Computed values

Crystal & Symmetry & Case & Functional & Remark & Result \\
\hline
NaAuI4O12 & P1 & zirconium at the iodine position (Zr(I)) (site 2 of 4), 1-in-8 replacement & vdW-DF-C09 & - & total spin magnetic moment of the cell 1 μB; highest spin magnetic moment among all atomic sites 0.284 μB \\
Ba3NbFe2O9 & P-3m1 & neutral barium vacancy (V(Ba)) (site 1 of 2), 30-atom host supercell & PBEsol & - & total spin magnetic moment of the cell 15.24 μB; highest spin magnetic moment among all atomic sites 2.956 μB \\
HBiSe2O6 & - & neutral Se vacancy (site 1 of 2) in a sheet, 30-atom cell & PBEsol & - & total spin magnetic moment of the cell 2 μB; highest spin magnetic moment among all atomic sites 0.618 μB \\
MgCN2 & R-3m & sodium at the magnesium position (Na(Mg)), 1-in-16 replacement & r2SCAN & doubtful & total spin magnetic moment of the cell 0.496 μB; highest spin magnetic moment among all atomic sites 0.011 μB \\
IrNi6Cu & P4/mmm & iron at the nickel position (Fe(Ni)) (next to 4 Ir and 8 Ni), 1-in-24 replacement & r2SCAN & doubtful & total spin magnetic moment of the cell 21.8 μB \\
SnWMoS6 & - & neutral sulfur vacancy (V(S)) (next to 1 Mo and 2 Sn) in a sheet, 27-atom host supercell & LAK & doubtful: the moment doesn't fit the electron count, so bands are partly filled on this k-mesh & total spin magnetic moment of the cell 1.5 μB; highest spin magnetic moment among all atomic sites 1.173 μB \\
cubic Rb2HgC4N4 & - & phosphorus at the carbon position (P(C)), 1-in-16 replacement & PBEsol & - & total spin magnetic moment of the cell 1 μB; highest spin magnetic moment among all atomic sites 0.251 μB \\
FrYPo2 & P63/mmc & iodine at the polonium position (I(Po)), 6.25% I-doped & r2SCAN & doubtful & total spin magnetic moment of the cell 0.333 μB; highest spin magnetic moment among all atomic sites 0.043 μB \\
MnZnSnSe4 & Imma & copper at the zinc position (Cu(Zn)), 1-in-4 replacement & HSE12s & - & total spin magnetic moment of the cell 18.52 μB; highest spin magnetic moment among all atomic sites 4.579 μB \\
RaHN & I4mm & carbon at the nitrogen position (C(N)), 1-in-8 replacement & SCAN+rVV10 & - & total spin magnetic moment of the cell 1 μB; highest spin magnetic moment among all atomic sites 0.399 μB \\
Sr2HgO2Br2 & C2/m & neutral mercury vacancy (V(Hg)), 28-atom host supercell & PBEsol & - & total spin magnetic moment of the cell 2 μB; highest spin magnetic moment among all atomic sites 0.721 μB \\
Ga4Al3P7 & R3 & oxygen at the phosphorus position (O(P)) (site 3 of 3), 1-in-21 replacement & r²SCAN+rVV10 & doubtful & total spin magnetic moment of the cell 0.250 μB; highest spin magnetic moment among all atomic sites 0.010 μB \\
CoN2O2I & Pnma & neutral nitrogen vacancy (V(N)) (site 1 of 2), 48-atom host supercell & rVV10 & - & total spin magnetic moment of the cell 3 μB; highest spin magnetic moment among all atomic sites 1.616 μB \\
Cu2CdSiS4 & Pmn21 & tantalum at the cadmium position (Ta(Cd)), 1-in-4 replacement & WC & - & total spin magnetic moment of the cell 1 μB; highest spin magnetic moment among all atomic sites 0.572 μB \\
hexagonal Gd2O3 & P-3m1 & Ru substituting for Gd, 1 in 12 & PBEsol & - & total spin magnetic moment of the cell 78 μB; highest spin magnetic moment among all atomic sites 6.838 μB \\
artroeite (H2PbAlO2F3) & - & neutral fluorine vacancy (V(F)) (next to 1 Al), 36-atom host supercell & MS0 & - & total spin magnetic moment of the cell 0.999 μB; highest spin magnetic moment among all atomic sites 0.210 μB \\
SnS2 & R-3m & iron at the tin position (Fe(Sn)) (site 1 of 2), 1-in-12 replacement & r2SCAN & - & total spin magnetic moment of the cell 2 μB; highest spin magnetic moment among all atomic sites 2.284 μB \\
NiAs-type MgTe & P63/mmc & vanadium at the magnesium position, 1-in-36 replacement & DD-r²SCANH & - & total spin magnetic moment of the cell 3 μB; highest spin magnetic moment among all atomic sites 2.652 μB \\
HfGeO4 & I41/a & Li substituting for Ge, 1 in 8 & AM05 & - & total spin magnetic moment of the cell 3 μB; highest spin magnetic moment among all atomic sites 0.403 μB \\
PbBrI & R-3m & tellurium at the iodine position (Te(I)), 1-in-8 replacement & LAK & - & total spin magnetic moment of the cell 1 μB; highest spin magnetic moment among all atomic sites 0.292 μB \\
Cs2RbInI4 & P2/m & Hg substituting for In, 1 in 4 & r2SCAN & - & total spin magnetic moment of the cell 1 μB; highest spin magnetic moment among all atomic sites 0.448 μB \\
SbBO3 & - & titanium at the antimony position (Ti(Sb)) in a sheet, 1-in-6 replacement & PBEsol & - & total spin magnetic moment of the cell 1 μB; highest spin magnetic moment among all atomic sites 0.588 μB \\
Co3Ga & Fm-3m & iridium at the cobalt position (Ir(Co)) (next to 8 Co), 1-in-24 replacement & WC & doubtful & total spin magnetic moment of the cell 32.04 μB \\
hexagonal ZnS & - & hafnium at the zinc position (Hf(Zn)), 1-in-18 replacement & PBEsol & doubtful: the moment doesn't fit the electron count, so bands are partly filled on this k-mesh & total spin magnetic moment of the cell 1.75 μB; highest spin magnetic moment among all atomic sites 0.649 μB \\
VIn2AlO6 & R3 & neutral oxygen vacancy (Vac(O)) (site 2 of 2), 40-atom host supercell & r2SCAN & - & total spin magnetic moment of the cell 8 μB; highest spin magnetic moment among all atomic sites 1.645 μB \\
MgMnVP2O8F2 & P-1 & neutral oxygen vacancy (Vac(O)) (site 4 of 4), 30-atom host supercell & SOGGA & - & total spin magnetic moment of the cell 12 μB; highest spin magnetic moment among all atomic sites 4.118 μB \\
Zn3S2Se & P31m & antimony at the zinc position (Sb(Zn)) (next to 4 S), 16.7% Sb-doped & r2SCAN & doubtful: the cells may be in different spin or electronic states, so their differences needn't come from the stated change & total spin magnetic moment of the cell 0.500 μB; highest spin magnetic moment among all atomic sites 0.203 μB \\
ScAlN2 & Pm & neutral aluminum vacancy (V(Al)) (site 1 of 4), 32-atom host supercell & r2SCAN & doubtful & total spin magnetic moment of the cell 1 μB; highest spin magnetic moment among all atomic sites 0.595 μB \\
B-Nb2O5 & C2/c & yttrium at the niobium position (Y(Nb)), 12.5% Y-doped & mBEEF & - & total spin magnetic moment of the cell 2 μB; highest spin magnetic moment among all atomic sites 0.623 μB \\
Cs2GeSe3 & C2/m & arsenic at the selenium position (As(Se)) (site 1 of 3), 1-in-18 replacement & BEEF-vdW & - & total spin magnetic moment of the cell 1.001 μB; highest spin magnetic moment among all atomic sites 0.333 μB \\
Y2Si2O7 & P21/m & tantalum at the yttrium position (Ta(Y)), 1-in-8 replacement & optB88-vdW & - & total spin magnetic moment of the cell 2 μB; highest spin magnetic moment among all atomic sites 1.587 μB \\
alpha-cristobalite SiO2 & P41212 & niobium at the silicon position (Nb(Si)), 25% Nb-doped & HSE06 & - & total spin magnetic moment of the cell 1 μB \\